A Cl atom (bonded to Cl, and to N and Hf of the surface) of intact adsorbed Cl2 on amino-functionalized (001) facet of monoclinic-phase HfO₂, carrying 3.8 NH₂ bridges and 3.8 OH bridges per nm² (coverage 0.95 per nm²) was studied in r2SCAN ΔSCF on r2SCAN+rVV10 geometries (remark: not checked against measurements; the surface is metastable, as it has a lower form; at best metastable, as a reacted form is lower; a bond of the surface opens; less sure, as electrons probably drifted into a level that the hole pulls down), where its core-level Cl 2p3/2 binding-energy shift (relative to Cl bonded to Cl in gaseous Cl2) equals -3.60 eV and its final-state (screening) part of the Cl 2p3/2 shift (relative to Cl bonded to Cl in gaseous Cl2) equals -2.37 eV.